First-principles data

Q: What does AM05 give for NbRu3Co2 in P-6m2?
A: The atomic volume is 13 A^3/atom.